Compound  Symmetry  Theory  Remark  Result
C2ClNO  No. 2  MGGAC  doubtful  harmonic mean of the directional hole effective masses 4.511 m_e
ordered Sr0.8Ca0.2S  No. 139  WC  -  harmonic mean of the directional hole effective masses 0.515 m_e; modulus of rigidity (Hill average) 36.20 GPa; Young's modulus E in the Hill approximation 89.46 GPa; C11 101.8 GPa; C12 48.50 GPa